amorphous SiO2 between TiN(001) electrodes with 1.7 more O per nm², Si atom (bonded to 2 O at 1.63 to 1.73 Å, 1 C at 1.74 Å and 1 N at 1.83 Å; bonded to the added C; 1.9 Å into the amorphous SiO2 from the electrode's outer plane) at C on O's site (2.7 Å into the amorphous SiO2 from the electrode's outer plane) in a stack by r²SCAN ΔSCF (remark: atoms' shifts narrowly missed their lab check; one small model of the interface; atoms move off their sites; the oxide's binding energies are probably too high) → core-level Si 2p binding energy (from the Fermi level, calibrated to one measured line) 101.78 eV
Hf<sub>0.5</sub>Zr<sub>0.5</sub>O<sub>2</sub>/SiO<sub>2</sub>/Si(001), mean line of the regular Si atoms inside the amorphous SiO2 on the channel's upper face in a stack by HSE06 ΔSCF (remark: one small model of the interface; includes this model's interface dipole) → core-level Si 2p binding energy (from the valence band maximum of Si, calibrated to one measured line) 102.85 eV
ZrO2/SiO2 on Si(001), mean line of the regular Si atoms inside the amorphous SiO2 on the channel's upper face in a stack by HSE06 ΔSCF (remark: one small model of the interface; includes this model's interface dipole) → core-level Si 2p binding energy (from the valence band maximum of Si, calibrated to one measured line) 102.83 eV
non-crystalline La<sub>2</sub>O<sub>3</sub> layer over a non-crystalline SiO<sub>2</sub> underlayer, mean line of the regular Si atoms inside the amorphous SiO2 in a stack by PBEsol ΔSCF on HSE06 geometries (remark: one small model of the interface) → core-level Si 2p binding energy (from the valence band maximum of amorphous La2O3, calibrated to one measured line) 102.22 eV
HfO<sub>2</sub>/SiO<sub>2</sub> (both amorphous) between (001)-oriented TiN electrodes with O added at an areal density of 1.7 nm⁻², Si atom (bonded to 4 O at 1.61 to 1.63 Å; 3.5 Å into the amorphous SiO2 from the electrode's outer plane) in a stack by PBEsol ΔSCF on r²SCAN geometries (remark: atoms' shifts narrowly missed their lab check; one small model of the interface; the oxide's binding energies are probably too high) → core-level Si 2p binding energy (from the Fermi level, calibrated to one measured line) 102.65 eV
a-SiO<sub>2</sub> between two TaN(001) contacts (4.0 extra O/nm²), Si atom (bonded to 4 O at 1.60 to 1.63 Å; 5.4 Å into the amorphous SiO2 from the electrode's outer plane) in a stack by LAK ΔSCF on r²SCAN geometries (remark: atoms' shifts narrowly missed their lab check; one small model of the interface; the oxide's binding energies are probably too high) → core-level Si 2p binding energy (from the Fermi level, calibrated to one measured line) 103.71 eV
a-SiO<sub>2</sub> between two W(110) contacts (1.8 extra O/nm²), Si atom (bonded to 2 O at 1.62 to 1.76 Å and 2 W at 2.36 to 2.85 Å; 1.9 Å into the amorphous SiO2 from the electrode's outer plane) in a stack by LAK ΔSCF on r²SCAN geometries (remark: atoms' shifts narrowly missed their lab check; one small model of the interface; the stack has a lower, rebuilt form; the oxide's binding energies are probably too high) → core-level Si 2p binding energy (from the Fermi level, calibrated to one measured line) 100.82 eV
SiO<sub>2</sub>/4H-SiC(11-20), mean line of the regular Si atoms inside the amorphous SiO2 in a stack by r²SCAN ΔSCF on HSE06 geometries (remark: one small model of the interface; includes this model's interface dipole) → core-level Si 2p binding energy (from the valence band maximum of 4H-SiC, calibrated to one measured line) 102.14 eV
Si3N4 on the polar faces of GaN, mean line of the regular Si atoms inside the amorphous Si3N4 in a stack by r²SCAN ΔSCF on HSE06 geometries (remark: one small model of the interface) → core-level Si 2p binding energy (from the valence band maximum of GaN, calibrated to one measured line) 100.55 eV
SiO2 on the polar faces of GaN, mean line of the regular Si atoms inside the amorphous SiO2 in a stack by HSE06 ΔSCF (remark: one small model of the interface) → core-level Si 2p binding energy (from the valence band maximum of GaN, calibrated to one measured line) 100.65 eV
HfO2/SiO2 on Si(001) (model 2), mean line of the regular Si atoms inside the Si in a stack by HSE06 ΔSCF (remark: one small model of the interface) → core-level Si 2p binding energy (from the valence band maximum of Si, calibrated to one measured line) 99.16 eV
HfO2/SiO2 on Si0.5Ge0.5(001) strained to Si, mean line of the regular Si atoms inside the amorphous SiO2 on the channel's lower face in a stack by HSE06 ΔSCF (remark: one small model of the interface; the alloy is an ordered stand-in; includes this model's interface dipole) → core-level Si 2p binding energy (from the valence band maximum of Si0.5Ge0.5, calibrated to one measured line) 103.57 eV